compound  symmetry  theory  magnetization M [μ_B/atom]
SrNb4O6  P4/mmm  DFT (r2SCAN)  0.00